Calculated properties

tetragonal nickel aluminum germanide (Ni₇AlGe₂) [I4/mmm, no. 139], biaxial ε_∥ = +0.75%, (001) plane
functional: r²SCAN
strain perpendicular to the (001) plane: -1.017 %

triclinic Sb₄Ta₂O₁₁ [P1̄, no. 2], biaxial ε_∥ = +3%, (001) plane
functional: r²SCAN
strain perpendicular to the (001) plane: -1.713 %

TiCu4 [I4/m], +3% biaxial strain in the (001) plane
functional: r²SCAN
strain perpendicular to the (001) plane: -4.818 %

tetragonal uranium iridium germanide (UIr₂Ge₂) [I4/mmm, no. 139], biaxial ε_∥ = +1%, (001) plane
functional: GGA-PBEsol
remark: not the ground state
strain perpendicular to the (001) plane: -0.798 %